formula, symmetry, system, functional, result
3R-silver aluminum oxide, -, oxygen 1s core state, HSE, binding energy relative to the valence band maximum 527.94 eV
BiMnVO5, "P-1, No. 2", bismuth 4f7/2 core state, r2SCAN+U, binding energy relative to the valence band maximum 157.98 eV
CeHf3O8, "P1, No. 1", hafnium 4f7/2 core state, HSE, binding energy relative to the valence band maximum 13.61 eV
paraelectric SBT, "I4/mmm, No. 139", strontium 3d5/2 core state, HSE, binding energy relative to the valence band maximum 129.52 eV
Ca2Ru2O7, Fd-3m, "Ca 2p core level, reference: calcium, in space group 225", r²SCAN, binding energy relative to the valence band maximum 343.46 eV; core-level binding energy shift -2.74 eV; ΔBE (initial-state contribution) -4.68 eV; core-hole screening contribution to the binding energy shift 1.95 eV
YAP (yttrium orthoaluminate), -, "aluminum 2p core state, reference: aluminium, in space group 225", r²SCAN, binding energy relative to the valence band maximum 71.69 eV; core-level binding energy shift -1.01 eV; ΔBE (initial-state contribution) -3.24 eV; core-hole screening contribution to the binding energy shift 2.23 eV
B4C (boron carbide), "Cm, No. 8", boron 1s core state, HSE, binding energy relative to the valence band maximum 186.85 eV
alpha-boron, "R-3m, No. 166", boron 1s core state, HSE, binding energy relative to the valence band maximum 187.55 eV
Ba2CaS3, "Immm, No. 71", "sulfur 2p core state, reference: 2H-TaS2, in space group 194", r²SCAN, binding energy relative to the valence band maximum 159.56 eV; core-level binding energy shift -1.25 eV; ΔBE (initial-state contribution) -2.14 eV; core-hole screening contribution to the binding energy shift 0.89 eV
stannite silver zinc tin sulfide, -, "sulfur 2p core state, reference: 2H-TaS2, in space group 194", r²SCAN, binding energy relative to the valence band maximum 161.50 eV; core-level binding energy shift 0.69 eV; ΔBE (initial-state contribution) 0.24 eV; core-hole screening contribution to the binding energy shift 0.45 eV
LaNb7O19, P321, "O 1s core level, reference: IrO2, in space group 136", r²SCAN, binding energy relative to the valence band maximum 527.91 eV; core-level binding energy shift -2.09 eV; ΔBE (initial-state contribution) -3.16 eV; core-hole screening contribution to the binding energy shift 1.07 eV
SrMnSbF, "P4/nmm, No. 129", strontium 3d5/2 core state, HSE, binding energy relative to the valence band maximum 133.15 eV
SnGe7Te8, R3m, Ge 3d5/2 core level, HSE, binding energy relative to the valence band maximum 29.54 eV
sulvanite-type copper vanadium selenide, -, "selenium 3d core state, reference: 2H-NbSe2, in space group 194", r²SCAN, binding energy relative to the valence band maximum 54.02 eV; core-level binding energy shift 0.92 eV; ΔBE (initial-state contribution) 0.44 eV; core-hole screening contribution to the binding energy shift 0.49 eV
BaZnF4 (barium zinc fluoride), "Cmc2_1, No. 36", zinc 2p3/2 core state, HSE, binding energy relative to the valence band maximum 1015.62 eV
AgHg2AlSe4, "I-42m, No. 121", aluminum 2p3/2 core state, HSE, binding energy relative to the valence band maximum 72.99 eV
8H-zinc(II) sulfide, -, sulfur 2p3/2 core state, HSE, binding energy relative to the valence band maximum 160.34 eV
α-tin(II) selenide, "Pnma, No. 62", "selenium 3d core state, reference: 2H-NbSe2, in space group 194", r²SCAN, binding energy relative to the valence band maximum 53.45 eV; core-level binding energy shift 0.35 eV; ΔBE (initial-state contribution) 0.17 eV; core-hole screening contribution to the binding energy shift 0.18 eV
Ba5Ru2O10, "P6_3/mmc, No. 194", barium 3d5/2 core state, HSE, binding energy relative to the valence band maximum 773.85 eV
LiTa3O8, "C2/c, No. 15", tantalum 4f7/2 core state, HSE, binding energy relative to the valence band maximum 22.59 eV
AgCd2GaS4, "Pmn2_1, No. 31", "silver 3d core state, reference: silver, in space group 225", r²SCAN, binding energy relative to the valence band maximum 366.94 eV; core-level binding energy shift -1.36 eV; ΔBE (initial-state contribution) -2.40 eV; core-hole screening contribution to the binding energy shift 1.04 eV
Ga4AsP3, "P-43m, No. 215", "arsenic 3d core state, reference: arsenic, in space group 166", r²SCAN, binding energy relative to the valence band maximum 40.27 eV; core-level binding energy shift -1.43 eV; ΔBE (initial-state contribution) -1.80 eV; core-hole screening contribution to the binding energy shift 0.37 eV
Ba2LaNbO6, "C2/m, No. 12", "barium 3d core state, reference: barium, in space group 229", r²SCAN, binding energy relative to the valence band maximum 778.22 eV; core-level binding energy shift -2.28 eV; ΔBE (initial-state contribution) -4.05 eV; core-hole screening contribution to the binding energy shift 1.77 eV
Zn2SiO4 (zinc silicate), "I-42d, No. 122", "oxygen 1s core state, reference: IrO2, in space group 136", r²SCAN, binding energy relative to the valence band maximum 529.04 eV; core-level binding energy shift -0.96 eV; ΔBE (initial-state contribution) -3.31 eV; core-hole screening contribution to the binding energy shift 2.35 eV